Computed values

When sulvanite-type Cu3TaS4 is calculated with r2SCAN, the shear modulus is 27 GPa and the tensile modulus is 67 GPa.

When TlB3O6 (C2) is calculated with r²SCAN+rVV10, the shear modulus is 23 GPa and the tensile modulus is 60 GPa.

We ran PBE on CaTbMg2 (Fm-3m) and found that its shear modulus is 17 GPa and its tensile modulus is 43 GPa.

We ran r²SCAN+rVV10 on Nd3Au3Sb4 (I-43d) and found that its shear modulus is 45.1 GPa and its tensile modulus is 115 GPa.

We ran r²SCAN+rVV10 on TlCuS (P213) and found that its shear modulus is 11 GPa and its tensile modulus is 30 GPa.

We ran r2SCAN on TiFeP (Pnma) and found that its shear modulus is 124 GPa and its tensile modulus is 304 GPa.

We ran r²SCAN+rVV10 on BaAg4TeSe2 (Cmcm) and found that its shear modulus is 12.3 GPa and its tensile modulus is 34.2 GPa.

We ran PBE on CeBe2C2 (Fddd) and found that its shear modulus is 82.7 GPa and its tensile modulus is 212 GPa.

We ran r²SCAN+rVV10 on LiBa4W2N7 (P2/c) and found that its shear modulus is 35 GPa and its tensile modulus is 91 GPa.

When Nb4N3 (Pm-3m) is calculated with PBE, the shear modulus is 156 GPa and the tensile modulus is 396 GPa.

When Gd2LuPt2 (P4/mbm) is calculated with r2SCAN, the shear modulus is 23 GPa and the tensile modulus is 64 GPa.

We ran r2SCAN on SrCr2O7 (Cmme) (no spin) and found that its shear modulus is 12 GPa and its tensile modulus is 31 GPa.

When KLiTe (P4/nmm) is calculated with r²SCAN+rVV10, the shear modulus is 13 GPa and the tensile modulus is 33 GPa.

We ran r2SCAN on CdSO4 (I-42m) and found that its shear modulus is 33 GPa and its tensile modulus is 88 GPa.

We ran r2SCAN on YNi4Si2 (P42/mnm) (no spin) and found that its shear modulus is 75 GPa and its tensile modulus is 195 GPa.

When VRu3C (Pm-3m) is calculated with r2SCAN, the shear modulus is 165 GPa and the tensile modulus is 413 GPa.